Formula & Case & Method & Remark & C_Q(¹⁷O) [MHz] \\
\hline
InGaZnO$_{4}$ in the amorphous phase & O atom (bonded to 3 In and 1 Ga; 2.81 Å from the defect) at an O vacancy holding one H (charge +1; as H on metal; the missing O was bonded to 3 In and 1 Ga; nearest metals Ga at 1.9 Å, In at 2.2 Å, In at 2.4 Å, In at 2.6 Å and Ga at 3.6 Å) & LAK on r2SCAN geometries & such values missed their lab check; a learned potential made the glass; the sign means little, as η is near 1 & -2.42 \\